First-principles data

Within r2SCAN meta-GGA, GeZrSnO6 (Cm) is found to have an average volume per atom of 12.2 A^3/atom. Within MS2, RuPt2Zn (#119) is found to have a density of states N(E) averaged over approximately EF ± 0.2 eV of 0.760 states/eV per atom and a Fermi velocity averaged over the Fermi surface of 2.286 10⁵ m/s. Within r²SCAN+rVV10, L12 ZrIr3 (Pm-3m) is found to have a formation enthalpy of -0.82 eV atom⁻¹. Within r2SCAN meta-GGA, Sc3InN4 (#221) (3 GPa) is found to have an a-axis length of 4.532 angstrom, a calculated density of 5.454 g/cc, a mean nearest-neighbour distance of 2.266 angstrom, a distance from nitrogen to the closest atom in its first coordination shell of 2.266 angstrom, a d_max from N to its first coordination shell of 2.266 angstrom and a ΔV/V0 of -1.432 %.